Computed values

Calculations on amorphous S0.49Sb0.26Se0.13Ge0.12 with r²SCAN+rVV10 (remark: a learned potential made the glass) yield an ε_∞ of 6.80 and a static dielectric constant κ of 15.1.
Calculations on amorphous Si0.54Mg0.26Ti0.2O1.74 with r²SCAN+rVV10 (remark: a learned potential made the glass) yield an ε_∞ of 2.88 and a static dielectric constant κ of 8.07.